Calculated properties

crystal; symmetry; functional; result
VAuTe4; No. 14; r2SCAN+rVV10; "sizes of spin moments (with spin-orbit coupling, V) 2.15 μB; net spin moment (with spin-orbit coupling) 2.11 μB per formula unit"
RbAgPuS3; P21/m; r2SCAN+rVV10; "sizes of spin moments (with spin-orbit coupling, Pu) 3.85 μB; net spin moment (with spin-orbit coupling) 3.87 μB per formula unit"
Ni2CoTe3; P21/m; r2SCAN+rVV10; "sizes of spin moments (with spin-orbit coupling, Co) 1.66 μB; net spin moment (with spin-orbit coupling) 1.67 μB per formula unit"
CuSnN2H12O6; No. 2; r2SCAN+rVV10; sizes of spin moments (with spin-orbit coupling, Cu) 0.67 μB